1. NbAsO5 in P4/n: r2SCAN E_f -2.11 eV per atom
2. SrLa2Al2 in Cmmm: mBEEF E_f -0.31 eV per atom
3. Mg2CdZnS4 in No. 160: r2SCAN E_f -1.19 eV per atom
4. SrPd2SnP in No. 107: PET-OMAD-S (machine-learned potential) E_f -0.79 eV per atom